{"compound": "BaSrOI2", "space_group": "Ima2, #46", "method": "DFT (PBE)", "Ba–neighbour distance averaged over the 2 closest atoms [angstrom]": 2.569}